{"formula": "tetragonal SrSmAlO4", "sg": "I4mm, tetragonal", "xc": "HSE06 hybrid DFT", "remark": "4f levels left out", "theoretical bandgap energy [eV]": 4.93}
{"formula": "hexagonal Sc2Ni3Si", "sg": "P63/mmc, hexagonal", "xc": "r2SCAN meta-GGA", "EFG V_zz (Sc) [×10²¹ V/m²]": -0.04, "EFG V_zz (Ni) [×10²¹ V/m²]": -1.50, "η_Q(Ni)": 0.56, "modulus of the nickel nuclear quadrupole coupling e²Qq/h [MHz]": 5.89, "Ni NQR frequency ν_NQR (highest line) [MHz]": 3.10, "EFG V_zz (Si) [×10²¹ V/m²]": -0.57}
{"formula": "rhombohedral Co3InSnS2", "sg": "R-3m, rhombohedral", "xc": "r2SCAN + spin-orbit coupling", "band gap E_g including spin-orbit coupling (r2SCAN) [eV]": 0.25}
{"formula": "rhombohedral Sc2CSe", "sg": "R-3m, rhombohedral", "xc": "r2SCAN meta-GGA", "3d-projected local density of states at the Fermi level per eV per scandium atom": 0.062, "2p-projected local density of states at the Fermi level per eV per carbon atom": 0.029, "4p-projected local density of states at the Fermi level per eV per selenium atom": 0.043}
{"formula": "monoclinic Na3PaSn2S6", "sg": "C2/m, monoclinic", "xc": "r2SCAN meta-GGA", "average QTAIM atomic volume of Na [Å3]": 9.7, "average QTAIM atomic volume of Pa [Å3]": 18.9, "average QTAIM atomic volume of Sn [Å3]": 22.3, "average QTAIM atomic volume of S [Å3]": 32.2}
{"formula": "orthorhombic MgRuB2", "sg": "Pnma, orthorhombic", "xc": "r2SCAN meta-GGA", "unscreened plasma energy of the conduction electrons [eV]": 2.45, "unscreened plasma energy (minimum over polarisation directions) [eV]": 1.55, "first (lowest) plasmon energy [eV]": 20.98, "absorptance averaged over the solar spectrum in the opaque limit [%]": 45, "daylight transmission at 10 nm thickness [%]": 26, "width of the hyperbolic region [eV]": 0.00}
{"formula": "orthorhombic SrMn5As3", "sg": "Cmcm, orthorhombic", "xc": "r2SCAN meta-GGA", "average Bader charge of Sr [e]": 1.43, "average Bader charge of Mn [e]": 0.52, "average Bader charge of As [e]": -1.35}
{"formula": "VOCl", "sg": "Pmmn", "xc": "r2SCAN+U+rVV10", "single-crystal elastic constant C11 [GPa]": 145, "single-crystal elastic constant C12 [GPa]": 43.7, "single-crystal elastic constant C13 [GPa]": 16.3, "single-crystal elastic constant C22 [GPa]": 187, "single-crystal elastic constant C23 [GPa]": 17.6, "single-crystal elastic constant C33 [GPa]": 34.0}
{"formula": "rhombohedral Mg6IrZn12", "sg": "R-3, rhombohedral", "xc": "r2SCAN meta-GGA", "5d-projected local density of states at the Fermi level per eV per iridium atom": 0.29, "3d-projected local density of states at the Fermi level per eV per zinc atom": 0.006}
{"formula": "rhombohedral Cs3Lu2Cl9", "sg": "R-3c, rhombohedral", "xc": "r2SCAN+rVV10", "ΔE_f [eV atom⁻¹]": -2.60}
{"formula": "Sc12ZnAl3", "sg": "P4/mmm", "xc": "r2SCAN meta-GGA", "n(Sc 3d) per atom summed over filled states": 1.9, "scandium 3d band centre (filled states only, Fermi level at zero) [eV]": -1.05, "n(Zn 3d) per atom summed over filled states": 9.9, "zinc 3d band centre (filled states only, Fermi level at zero) [eV]": -6.72, "n(Al 3p) per atom summed over filled states": 2.8, "aluminum 3p band centre (filled states only, Fermi level at zero) [eV]": -1.82}
{"formula": "monoclinic CaYNi", "sg": "C2/m, monoclinic", "xc": "r2SCAN meta-GGA", "electronic density of states at the Fermi level N(E_F) [per eV per atom]": 0.79}
{"formula": "monoclinic Pd3SbAs", "sg": "C2/m, monoclinic", "xc": "r2SCAN meta-GGA", "remark": "metallic, and in good metals electrons carry most of the heat", "Pugh ratio (K/G)": 3.90, "P-wave velocity V_P [km/s]": 3.96, "speed of sound (transverse waves) [km/s]": 1.73, "average sound velocity [km/s]": 1.95, "Debye characteristic temperature [K]": 222, "minimum phonon thermal conductivity [W/m-K]": 0.60}
{"formula": "orthorhombic LaSiF", "sg": "Cmcm, orthorhombic", "xc": "r2SCAN meta-GGA", "imaginary part of the interband dielectric function at 0.5 eV": 2.6, "imaginary part of the interband dielectric function at 0.75 eV": 1.2, "imaginary part of the interband dielectric function at 1 eV": 4.8, "imaginary part of the interband dielectric function at 1.25 eV": 13, "imaginary part of the interband dielectric function at 1.5 eV": 15, "imaginary part of the interband dielectric function at 2 eV": 14}
{"formula": "Sn4Sb3Te", "sg": "Cmmm", "xc": "r2SCAN+rVV10", "remark": "metallic, and in good metals electrons carry most of the heat", "Pugh ratio (K/G)": 2.04, "P-wave velocity V_P [km/s]": 3.70, "speed of sound (transverse waves) [km/s]": 2.02, "average sound velocity [km/s]": 2.25, "Debye characteristic temperature [K]": 218, "minimum phonon thermal conductivity [W/m-K]": 0.46}
{"formula": "C12H20Cl2N2O2Pd", "sg": "P21", "xc": "r2SCAN+rVV10", "electron effective mass m_n* (density of states) [mₑ]": 13, "CB effective density of states at 300 K [cm⁻³]": 1.2e+21, "spacing of the two lowest CBs [eV]": 0.00, "effective hole mass [mₑ]": 21, "density of states effective mass of holes [mₑ]": 15, "effective valence band density of states (300 K) [cm⁻³]": 1.4e+21}